First-principles data

## amorphous In-Ga-Zn oxide (In:Ga:Zn = 2:1:1), O atom (of a hydroxyl; neighbours Ga at 2.06 Å (which has 5 O), In at 2.12 Å (5 O), Zn at 2.21 Å (4 O); H at 0.980 Å; 0.98 Å from the defect) at interstitial H (charge -1; as a hydroxyl; nearest metals In at 2.5 Å, Zn at 2.6 Å, Ga at 2.6 Å, In at 2.6 Å and In at 3.0 Å)
HSE06 ΔSCF on r2SCAN geometries results
remark: a learned potential made the glass; it may ionize in a larger cell; metals trap two of the electrons, and in HSE06 such forms are almost never as stable as charge +1; includes a lasting rearrangement of the glass; without the cell's charged background, about 0.2 eV higher per unit of positive charge
XPS chemical shift ΔE_b of the O 1s level relative to its mean in the defect-free film: 1.27 eV

## amorphous oxide of In and Zn in the atomic ratio 1:3, O atom (of a hydroxyl; neighbours Zn at 1.98 Å (which has 4 O), Zn at 2.05 Å (4 O), Zn at 2.21 Å (4 O); H at 0.969 Å; 0.97 Å from the defect) at interstitial H (charge +1; as a hydroxyl; nearest metals Zn at 2.4 Å, Zn at 2.4 Å, Zn at 2.5 Å, Zn at 2.9 Å and Zn at 2.9 Å)
HSE06 ΔSCF on r2SCAN geometries results
remark: a learned potential made the glass; without the cell's charged background, about 0.2 eV higher per unit of positive charge
XPS chemical shift ΔE_b of the O 1s level relative to its mean in the defect-free film: 2.14 eV

## bare W(110), O atom (in CO; bonded to C, and to W of the surface) of the adsorbed product of the step Ru(dmbd)(CO)3 → Ru(dmbd)(CO)2* + CO* (dmbd = 2,3-dimethylbutadiene), coverage 0.88 per nm²
RPBE ΔSCF on r2SCAN+rVV10 geometries results
remark: not checked against measurements; the product may have lower forms
O 1s XPS chemical shift with respect to O bound to C in gas-phase Ru(DMBD)(CO)3, aligned to the vacuum level by adding the adsorbate-free surface's work function: -3.21 eV

## La-doped HfO2/SiO2 on Si(001), O atom (bonded to 2 Si at 1.65 to 1.66 Å with an angle of 140°; 1.7 Å from the defect's centre; at the Si/SiO2 interface at the channel's lower face) at a Si dangling bond (backed by two Si and one O) (charge 0; spin moment 1 μB; 0.4 Å into the Si from the Si/SiO2 interface at the channel's lower face) in a stack
PBEsol ΔSCF on HSE06 geometries results
remark: atoms' shifts narrowly missed their lab check; one small model of the interface; the mean of any spin-split line
defect-induced shift in the O 1s binding energy of the same atom: -0.09 eV

## HfO2 with an interfacial layer of SiO2 on Si0.75Ge0.25(001) strained to match silicon, O atom (bonded to 3 Hf at 2.08 to 2.16 Å; 4.3 Å into the amorphous HfO2 from the SiO2/HfO2 interface nearest the channel's upper face) in a stack
HSE06 ΔSCF results
remark: atoms' shifts narrowly missed their lab check; one small model of the interface; the alloy is an ordered stand-in; includes this model's interface dipole
ΔBE(O 1s) vs. the interior mean of the a-SiO2 on the channel's top surface: -1.64 eV

## amorphous oxide of In and Ga in the atomic ratio 3:1, O atom (neighbours Ga at 1.85 Å (which has 4 O), In at 2.12 Å (4 O), In at 2.17 Å (6 O)), pristine structure from quench run 2
LAK ΔSCF on r2SCAN geometries results
remark: not checked against measurements; a learned potential made the glass
XPS chemical shift ΔE_b of the O 1s level relative to its mean in the defect-free film: 0.36 eV

## a-InGaZnO (In:Ga:Zn = 3:1:2), random atom, no defects introduced
LAK ΔSCF on r2SCAN geometries results
remark: not checked against measurements; a learned potential made the glass
average O 1s binding energy shift of 56 sites with respect to the O average in the defect-free film: -0.06 eV
O 1s chemical shift with respect to the average O 1s binding energy in the defect-free film, lowest of 56 sites: -0.81 eV
O 1s core-level binding energy shift relative to the O average in the defect-free film (maximum over 56 sites): 0.89 eV
dispersion (1 s.d.) of oxygen 1s core-level shifts among 56 sites: 0.37 eV
average O 1s BE shift for the 3 sites with 2 In and 1 Ga nearest neighbors (vs. the O mean in the defect-free film): -0.06 eV
O 1s ⟨ΔE_b⟩ over the 4 sites with bonds to 2 In, 1 Ga and 1 Zn (zero at the mean O binding energy of the film without defects): 0.04 eV

## rutile TiO2, substitutional aluminum on the titanium site (Al(Ti)), charge -1, atom: O with 1 Al at 1.91 Å and 2 Ti at 1.92 to 1.94 Å, 1.9 Å from the defect
PBEsol ΔSCF on r2SCAN geometries results
remark: such values missed their lab check
binding-energy shift of the O 1s photoemission peak from its position in the defect-free material: 0.00 eV

## TiN(001)/amorphous HfO2/TiN(001) with an excess of 5.2 O atoms nm⁻², O atom (bonded to 3 Hf at 2.13 to 2.18 Å and 1 La at 3.04 Å; bonded to the added La; 4.8 Å into the amorphous HfO2 from the electrode's outer plane) at La on Hf's site (2.9 Å into the amorphous HfO2 from the electrode's outer plane) in a stack
PBEsol ΔSCF on r2SCAN geometries results
remark: atoms' shifts narrowly missed their lab check; one small model of the interface; the stack has a lower, rebuilt form; includes a wider rearrangement of the stack; atoms move off their sites; the shift's zero is unsure by a few tenths of an eV
O 1s core-level shift (CLS) referenced to the average binding energy 3 to 5.5 Å from the metal in amorphous HfO2 with the defect absent: 0.15 eV
initial-state binding-energy shift ΔE_init of O 1s w.r.t. the site average in pristine a-HfO2 at a distance of 3 to 5.5 Å from the metal: 0.22 eV
final-state binding-energy shift ΔE_final of O 1s w.r.t. the site average in pristine a-HfO2 at a distance of 3 to 5.5 Å from the metal: -0.07 eV

## amorphous InGaZnO4 of low density (5.53 g/cm³), O atom (neighbours Ga at 1.84 Å (which has 4 O), Ga at 1.87 Å (4 O), In at 2.18 Å (6 O)), defect-free, quenched sample 4
HSE06 ΔSCF on r2SCAN geometries results
remark: not checked against measurements; a learned potential made the glass
XPS chemical shift ΔE_b of the O 1s level relative to its mean in the defect-free film: 0.27 eV

## clean NiAl(110), O atom (bonded to C; one of 4 alike) of intact adsorbed Cr(CO)6, adsorbate coverage of 1.08 per nm²
RPBE ΔSCF on r2SCAN+rVV10 geometries results
remark: not checked against measurements; at best metastable, as a reacted form is lower; a charge-transfer final state, so the main line may lie higher
O 1s binding energy shift relative to O bonded to C in gas-phase Cr(CO)6 (work function of the adsorbate-free surface added): -2.07 eV

## a-InGaZnO (In:Ga:Zn = 1:3:6), O atom (neighbours Ga at 1.82 Å (which has 4 O), Ga at 1.88 Å (3 O), Zn at 1.94 Å (4 O); 2.79 Å from the defect) at an O vacancy holding one H (charge +1; as H on metal; the missing O was bonded to 2 Ga and 2 Zn; nearest metals Ga at 1.8 Å, Ga at 2.3 Å, Zn at 2.3 Å, Zn at 2.5 Å and Zn at 3.2 Å)
LAK ΔSCF on r2SCAN geometries results
remark: not checked against measurements; a learned potential made the glass; without the cell's charged background, about 0.2 eV higher per unit of positive charge
XPS chemical shift ΔE_b of the O 1s level relative to its mean in the defect-free film: 0.50 eV

## hydroxylated α-cristobalite SiO2(101) (single silanols, 4.9 OH/nm²), O atom (in C8H19N2OW; bonded to H and W; accepting an H bond from O, donating an H bond to O) of the adsorbed product of the step O-W(NtBu)2(NMe2)* + H2O → O-W(NtBu)2(OH)* + HNMe2 (earlier: W(NtBu)2(NMe2)2 binds at O-H and loses NMe2 as HNMe2), adsorbate coverage of 0.61 per nm²
r2SCAN ΔSCF on r2SCAN+rVV10 geometries results
remark: not checked against measurements; the product may have lower forms
O 1s binding energy shift relative to O bonded to 2 H in gas-phase H2O: -2.32 eV
initial-state contribution to the O 1s core-level shift relative to O bonded to 2 H in gas-phase H2O: 0.72 eV
screening contribution to the O 1s binding energy shift with respect to O bound to 2 H atoms in gaseous H2O: -3.04 eV

## amorphous In-Ga-Zn oxide (In:Ga:Zn = 2:2:1), O atom (neighbours In at 2.12 Å (which has 5 O), In at 2.15 Å (5 O), In at 2.27 Å (6 O), In at 2.40 Å (5 O); 2.55 Å from the defect) at interstitial H (charge -1; as H on metal; nearest metals In at 1.9 Å, In at 2.0 Å, In at 2.8 Å, In at 3.1 Å and In at 3.4 Å)
LAK ΔSCF on r2SCAN geometries results
remark: not checked against measurements; a learned potential made the glass; usually not the lowest form at this charge; without the cell's charged background, about 0.2 eV higher per unit of positive charge
XPS chemical shift ΔE_b of the O 1s level relative to its mean in the defect-free film: -0.91 eV

## SiO2 on InGaZnO4 (both amorphous), O atom (bonded to 2 Si at 1.59 to 1.63 Å with an angle of 158°; 2.9 Å from the defect's centre; 1.8 Å into the amorphous SiO2 from the interface) at an O vacancy with added Cl (charge +1; 0.6 Å into the amorphous InGaZnO4 from the interface) in a stack
HSE06 ΔSCF results
remark: atoms' shifts narrowly missed their lab check; one small model of the interface; includes a wider rearrangement of the stack
defect-induced shift in the O 1s binding energy of the same atom: 0.55 eV

## SiO2/strained-Si0.75Ge0.25(110) (in-plane lattice constant of Si), O atom (bonded to 2 Si at 1.62 to 1.64 Å with an angle of 151°; 0.5 Å into the amorphous SiO2 from the interface) in a stack
r2SCAN ΔSCF on HSE06 geometries results
remark: atoms' shifts narrowly missed their lab check; one small model of the interface
O 1s core-level shift with respect to the mean binding energy in the a-SiO2 interior: -0.98 eV

## amorphous HfO2 with 6.7 OH per nm², O atom (bonded to C, and to Hf of the surface) of intact adsorbed benzaldehyde, coverage 0.84 per nm²
r2SCAN ΔSCF on r2SCAN+rVV10 geometries results
remark: not checked against measurements; one small patch, and a learned potential made the glass
core-level O 1s binding-energy shift (relative to O bonded to C in gaseous benzaldehyde): -0.29 eV
initial-state part of the O 1s shift (relative to O bonded to C in gaseous benzaldehyde): 1.07 eV
final-state (screening) part of the O 1s shift (relative to O bonded to C in gaseous benzaldehyde): -1.36 eV

## bixbyite In2O3 (Ia-3), substitutional phosphorus on the oxygen site (P(O)), charge +1, atom: O with 1 P at 1.70 Å and 2 In at 2.21 to 2.23 Å, 1.7 Å from the defect
PBEsol ΔSCF on r2SCAN geometries results
remark: such values missed their lab check
binding-energy shift of the O 1s photoemission peak from its position in the defect-free material: 1.42 eV

## a-InGaZnO (In:Ga:Zn = 5:1:6), O atom (neighbours In at 2.20 Å (which has 5 O), In at 2.21 Å (5 O), In at 2.30 Å (5 O), In at 2.37 Å (5 O); 2.26 Å from the defect) at an O vacancy holding one H (charge +1; as H on metal; the missing O was bonded to 4 In; nearest metals In at 1.9 Å, In at 2.3 Å, In at 2.3 Å, In at 2.4 Å and In at 3.8 Å)
LAK ΔSCF on r2SCAN geometries results
remark: not checked against measurements; a learned potential made the glass; without the cell's charged background, about 0.2 eV higher per unit of positive charge
XPS chemical shift ΔE_b of the O 1s level relative to its mean in the defect-free film: 0.24 eV

## Al2O3 on InGaZnO4 (both amorphous), O atom (bonded to 3 Al at 1.81 to 1.88 Å; 4.8 Å into the amorphous Al2O3 from the interface) in a stack
HSE06 ΔSCF results
remark: atoms' shifts narrowly missed their lab check; one small model of the interface; the band offset between the layers probably has the wrong sign
O 1s core-level shift with respect to the mean binding energy in the a-InGaZnO4 interior: 0.00 eV

## amorphous oxide of In and Zn in the atomic ratio 1:1, O atom (neighbours Zn at 1.97 Å (which has 4 O), Zn at 2.04 Å (4 O), In at 2.09 Å (5 O), In at 2.18 Å (6 O); 2.69 Å from the defect) at an O vacancy holding one H (charge +1; as H on metal; the missing O was bonded to 2 In and 1 Zn; nearest metals In at 2.0 Å, Zn at 2.1 Å, In at 2.2 Å, In at 3.1 Å and Zn at 3.7 Å)
LAK ΔSCF on r2SCAN geometries results
remark: not checked against measurements; a learned potential made the glass; without the cell's charged background, about 0.2 eV higher per unit of positive charge
XPS chemical shift ΔE_b of the O 1s level relative to its mean in the defect-free film: -0.18 eV

## bare NiSi(010), in the setting Pnma, whose b is the shortest axis, O atom (bonded to C, and to Si of the surface; O-C 1.36 Å, O-surface Si 1.71 Å) of intact adsorbed Mo(CO)6, coverage 0.89 per nm²
RPBE ΔSCF on r2SCAN+rVV10 geometries results
remark: not checked against measurements; the thin slab distorts; the surface is metastable, as it has a lower form; at best metastable, as a reacted form is lower; a bond of the surface opens
O 1s XPS chemical shift (work function of the adsorbate-free surface added) from O bound to C in gas-phase molybdenum hexacarbonyl: -3.63 eV

## a-InGaZnO (In:Ga:Zn = 4:2:3), O atom (neighbours Ga at 1.86 Å (which has 4 O), Ga at 1.87 Å (4 O), In at 2.18 Å (6 O)), pristine structure from quench run 3
LAK ΔSCF on r2SCAN geometries results
remark: not checked against measurements; a learned potential made the glass
XPS chemical shift ΔE_b of the O 1s level relative to its mean in the defect-free film: 0.26 eV

## SiO2 on Si(001) (model 2), O atom (bonded to 2 Si at 1.62 Å with an angle of 124°; 3.3 Å from the defect's centre; 5.0 Å into the amorphous SiO2 from the interface) at an O vacancy (charge 0; 5.2 Å into the amorphous SiO2 from the interface) in a stack
r2SCAN ΔSCF on HSE06 geometries results
remark: atoms' shifts narrowly missed their lab check; one small model of the interface
defect-induced shift in the O 1s binding energy of the same atom: 0.06 eV

## a-InGaZnO (In:Ga:Zn = 3:2:1), hydroxyl's O at interstitial H (charge -1; with two electrons trapped on metals)
HSE06 ΔSCF on r2SCAN geometries results
remark: a learned potential made the glass; without the cell's charged background, about 0.2 eV higher per unit of positive charge; some sites may ionize in a larger cell; some sites include a lasting rearrangement of the glass; most sites are probably less stable than at charge +1
average O 1s binding energy shift of 8 sites with respect to the O average in the defect-free film: 0.95 eV
O 1s chemical shift with respect to the average O 1s binding energy in the defect-free film, lowest of 8 sites: 0.35 eV
O 1s core-level binding energy shift relative to the O average in the defect-free film (maximum over 8 sites): 1.30 eV

## a-InGaZnO (In:Ga:Zn = 1:3:2), O atom (neighbours Ga at 1.85 Å (which has 4 O), Zn at 1.99 Å (4 O), In at 2.10 Å (5 O); 2.66 Å from the defect) at an O vacancy (charge 0; the missing O was bonded to 1 In, 1 Ga and 2 Zn; nearest metals Ga at 1.5 Å, Zn at 1.5 Å, Zn at 2.3 Å, In at 2.7 Å and Ga at 3.4 Å)
LAK ΔSCF on r2SCAN geometries results
remark: not checked against measurements; a learned potential made the glass
XPS chemical shift ΔE_b of the O 1s level relative to its mean in the defect-free film: -0.10 eV

## amorphous oxide of Ga and Zn in the atomic ratio 1:5, O atom (neighbours Zn at 1.91 Å (which has 4 O), Ga at 1.94 Å (4 O), Zn at 1.95 Å (4 O), Zn at 2.00 Å (3 O); 2.83 Å from the defect) at an O vacancy holding one H (charge +1; as H on metal; the missing O was bonded to 4 Zn; nearest metals Zn at 1.8 Å, Zn at 1.9 Å, Zn at 1.9 Å, Zn at 2.7 Å and Ga at 3.8 Å)
r2SCAN ΔSCF results
remark: not checked against measurements; a learned potential made the glass; without the cell's charged background, about 0.2 eV higher per unit of positive charge
XPS chemical shift ΔE_b of the O 1s level relative to its mean in the defect-free film: 0.83 eV

## ZrSiO4 (I41/amd), vacant zirconium site (Va(Zr)), charge -2, atom: O with 1 O at 1.49 Å, 1 Si at 1.71 Å and 1 Zr at 2.38 Å, 2.3 Å from the defect
r2SCAN ΔSCF results
remark: such values missed their lab check; less sure, as charge may have moved towards the hole
binding-energy shift of the O 1s photoemission peak from its position in the defect-free material: 1.88 eV
final-state term of the O 1s CLS (referenced to the defect-free bulk): -0.17 eV

## a-InGaZnO (In:Ga:Zn = 1:1:2), O atom (of a hydroxyl; neighbours Zn at 1.89 Å (which has 4 O), Zn at 1.94 Å (4 O), In at 2.29 Å (6 O); H at 1.002 Å; 1.0 Å from the defect) at interstitial H (charge -1; as a hydroxyl; nearest metals Zn at 2.6 Å, Zn at 2.6 Å, Ga at 2.6 Å, Ga at 2.6 Å and In at 2.9 Å)
LAK ΔSCF on r2SCAN geometries results
remark: a learned potential made the glass; metals trap two of the electrons, and in HSE06 such forms are almost never as stable as charge +1; includes a lasting rearrangement of the glass; without the cell's charged background, about 0.2 eV higher per unit of positive charge
XPS chemical shift ΔE_b of the O 1s level relative to its mean in the defect-free film: 1.25 eV

## a-InGaZnO (In:Ga:Zn = 10:1:1), O atom (neighbours In at 2.16 Å (which has 5 O), In at 2.18 Å (5 O), In at 2.29 Å (6 O), In at 2.32 Å (7 O)), pristine structure from quench run 2
LAK ΔSCF on r2SCAN geometries results
remark: not checked against measurements; a learned potential made the glass
XPS chemical shift ΔE_b of the O 1s level relative to its mean in the defect-free film: 0.41 eV

## a-InGaZnO (In:Ga:Zn = 1:1:4), O atom (neighbours Zn at 2.01 Å (which has 4 O), Zn at 2.02 Å (4 O), Zn at 2.05 Å (4 O), Zn at 2.07 Å (4 O); 1.93 Å from the defect) at an O vacancy (charge +2; the missing O was bonded to 4 Zn; nearest metals Zn at 2.0 Å, Zn at 2.1 Å, Zn at 2.2 Å, Zn at 2.8 Å and Zn at 3.3 Å)
LAK ΔSCF on r2SCAN geometries results
remark: not checked against measurements; a learned potential made the glass; without the cell's charged background, about 0.2 eV higher per unit of positive charge
XPS chemical shift ΔE_b of the O 1s level relative to its mean in the defect-free film: -0.06 eV

## monoclinic ZrO2 (P21/c), zirconium interstitial (Zr(i)), charge +4, atom: O with 4 Zr at 1.98 to 2.28 Å, 2.0 Å from the defect
HSE06 ΔSCF on r2SCAN geometries results
remark: such values missed their lab check
O 1s core-level shift relative to the same site in the perfect crystal: 1.75 eV
O 1s binding energy minus its site-averaged value in the defect-free lattice: 1.50 eV